Calculated properties

Formula	Space group	System	observed	Theory	Remark	Result
SrMgGa4	P-6m2	-	-	PET-OMat-S (machine-learned potential)	-	E_f -0.32 eV/atom
orthorhombic Cd₈STe₇	Amm2, No. 38	neutral S_Te (site 2 of 4), vs. pure elements, 32 atoms/cell	-	DFT (PBEsol)	-	E_form -0.14 eV
In4S3Se3	C2	-	-	HSE06 hybrid DFT	-	computed lowest direct band-gap energy E_dir 0.771 eV
wolframite-type ScTaO₄	-	Gd_Sc, substitution level 1/4	-	DFT (PBEsol)	-	computed widest band gap in the vicinity of the Fermi level 3.740 eV; computed energy gap between occupied and unoccupied states 3.740 eV
orthorhombic SrZnGa₂Sn(100) slab	Imm2, No. 44	8.9 Å thick film	-	HISS	-	work function Φ 4.01 eV
Cd3ZnSe3Te	Cm	(010) surface, 8.6 Å film	-	r2SCAN+rVV10	-	EA 3.97 eV
monoclinic CuHgInTe₃	Cm, No. 8	-	-	r2SCAN meta-GGA	-	E_f -0.31 eV/atom
Hf4Zr2CN5	C2/m	neutral C-on-N antisite (site 3 of 3), 36-atom cell	-	DFT (PBEsol)	-	mean density of states in a window of roughly ±0.4 eV centred on EF 0.272 states/eV per atom
tetragonal Sn₆GaBi	P4/mmm, No. 123	-	-	DFT (PBEsol)	-	E_f 0.02 eV/atom
tetragonal Nb₃Ru₅B₂	P4/mbm, No. 127	neutral v_Nb (8-fold site), vs. pure elements, 40 atoms/cell	-	BEEF-vdW	doubtful: it includes the strain energy of another functional's geometry	E_form 2.37 eV
orthorhombic Cu₂SnSSe₂(110) slab	Cmc2₁, No. 36	17.6 Å thick film	-	HSE06 hybrid DFT	-	EA 4.82 eV
InSn5Ge6Si4	P1	far pair	-	SOGGA	doubtful: it includes the strain energy of another functional's geometry	E(pair) − E(isolated defects) 0.173 eV
ZrTaC2	P3m1	Pb substituting for Ta (site 2 of 3), 1 in 9	-	r2SCAN meta-GGA	-	energy of substitution 7.81 eV
Ni10Sn3	P63/m	-	-	MS0	-	mean density of states in a window of roughly ±0.4 eV centred on EF 1.108 states/eV per atom
C	Fd-3m	Ni substituting for C, 1 in 54	-	r2SCAN meta-GGA	doubtful	total spin moment ms of the cell 1.999 μ_B; maximum site-projected spin moment 0.940 μ_B
Ag2In3Sn2	C2/m	-	-	HSEsol+SOC	doubtful	mean density of states in a window of roughly ±0.2 eV centred on EF 0.409 states/eV per atom
tetragonal V₂Cr₃	I4/mmm, No. 139	neutral Va_Cr (14-fold site), 25-atom host supercell, V-rich regime	-	SCAN	doubtful: it includes the strain energy of another functional's geometry	E_form 3.38 eV
rhombohedral Sc₄PdCu₂Ga	R3̄m, No. 166	neutral v_Cu, 32 atoms/cell	-	r2SCAN meta-GGA	-	mean density of states in a window of roughly ±0.4 eV centred on EF 0.683 states/eV per atom
Hf2As	P31m	Pb substituting for As (site 1 of 2), 1 in 9	-	DFT (PBEsol)	-	mean density of states in a window of roughly ±0.4 eV centred on EF 0.626 states/eV per atom
BiAlO3	Pnma	(100) surface, 5.4 Å film	-	r2SCAN meta-GGA	-	surface energy 0.66 J m-2
orthorhombic Sr₂Cu₃O₅	Cmmm, No. 65	N_O (site 2 of 3), substitution level 1/20	-	r2SCAN meta-GGA	-	length of lattice vector a 3.899 angstrom; b-axis lattice constant 19.34 angstrom; c-axis lattice parameter 3.489 angstrom; ⟨dNN⟩ (dopant site, 3-fold coordination) 1.883 angstrom; lattice volume change on a per-atom basis 0.075 %
W2Ir9Ni	P4/mmm	neutral W vacancy, 48-atom cell, from the pure elements	-	r2SCAN+rVV10	-	E_form 3.38 eV
cuprite Cu₂O(311) slab	-	5.1 Å thick film	bulk Cu2O (Pn-3m): band gap 2.2 eV (direct)	r2SCAN+D4	-	computed lowest direct band-gap energy E_dir 0.903 eV
rhombohedral V₆Mo(112̄0) slab	R3̄, No. 148	11.1 Å thick film	-	DFT (PBEsol)	-	work function Φ 4.20 eV
CaSn₂	-	slab cut parallel to the (101̄0) plane, ~12 Å thick, outermost Sn replaced by Ge	-	DFT (PBEsol)	-	mean density of states in a window of roughly ±0.2 eV centred on EF 0.577 states/eV per atom
NbPdSi	P-62m	(10-10) surface, 3.7 Å film	-	DFT-LDA	-	mean density of states in a window of roughly ±0.2 eV centred on EF 0.694 states/eV per atom
triclinic Bi₂Ti₄O₁₁	P1̄, No. 2	P_O (site 5 of 6), substitution level 1/22	-	r2SCAN+D3(BJ)	-	energy of substitution 7.23 eV
Bi₄Sb₂S₂Te₇	-	Cd_Bi (site 2 of 4) in a sheet, 25% Cd doping	-	rev-vdW-DF2	doubtful	work function Φ 5.61 eV
orthorhombic Ba₄ZnAg₂Al	Pmm2, No. 25	-	-	PET-OMat-S (machine-learned potential)	-	G_VRH 7.13 GPa; Hill-averaged Young's modulus 19.16 GPa; highest zone-center phonon frequency of the computed cell 212.3 cm⁻¹; Hill-averaged Poisson ratio 0.343; polycrystalline longitudinal sound velocity 2.496 km s⁻¹; transverse wave speed cT in a polycrystalline solid 1.221 km s⁻¹
tetragonal Ag₄In	I4/m, No. 87	-	-	DFT-LDA	-	mean density of states in a window of roughly ±0.4 eV centred on EF 0.284 states/eV per atom
GaAl2BP4	P3m1	(11-20) surface, 7.4 Å film	-	HSE06 hybrid DFT	-	surface energy 0.59 J m-2
tetragonal RbMgAgTe₂(100) slab	I4̄m2, No. 119	6.7 Å thick film	-	SOGGA	-	EA 2.99 eV